Computed values

A neutral Nb-on-Ni antisite in NbCo4Ni (F-43m) (24-atom cell) was studied in r²SCAN+rVV10, where its D(E) averaged from about 0.4 eV below to about 0.4 eV above EF equals 0.966 states/eV per atom, its spin polarization around the Fermi energy equals -31.99 % and its largest on-site spin moment equals 1.746 μ_B.

Within PBEsol, Zr2Ni4InGa (P-3m1) is found to have a B0 of 160 GPa.

The point defect Pd(Co) in cubic TiCoNiAl (F-43m, cubic) (1 in 8) was studied in r2SCAN (remark: doubtful: a missing or small moment may come from starting with too little spin, or none), where its D(E) averaged from about 0.4 eV below to about 0.4 eV above EF equals 0.833 states/eV per atom.

tetragonal Pt4Pd5Zn4 (110) (I4/m, tetragonal) (13.7 Å film) was studied in HSE06 (remark: doubtful: it includes the strain energy of another functional's geometry), where its surface energy equals 1.75 J/m^2.

A film, in (0001) orientation, of Mn2Ga2Sn (about 15 Å thick (on the ordered crystal's own axes)) was studied in r2SCAN, where its theoretical band gap equals 0.00 eV.

Within PBEsol, the point defect Si(P) in trigonal BaMnP2Se8 (P-3, trigonal) (1 in 6) (remark: doubtful: the moment doesn't fit the electron count, so bands are partly filled on this k-mesh) is found to have a net μ_spin per cell of 8.99 μ_B and a largest on-site spin moment of 2.637 μ_B.

As measured, YGe (Cmcm) has a band gap of 0 eV (metallic, no gap). Within HSE06, tetragonal YGe (I41/amd, tetragonal) is found to have a theoretical band gap of 0.00 eV.

Within PBEsol, monoclinic RbTl2ClBr2 (Cm, monoclinic) is found to have a G_Hill of 7.33 GPa, a Young's modulus (Voigt–Reuss–Hill average) of 19.48 GPa, a frequency of the highest optical mode at Γ in the computed cell of 136.6 cm-1, an enthalpy of mixing ΔH_mix from the P-3m1 end members Tl3ClBr2 and Rb3ClBr2 of 0.687 meV per atom, a Poisson's ratio (Voigt–Reuss–Hill average) of 0.329 and a longitudinal acoustic velocity (polycrystalline average) of 2.309 km/s.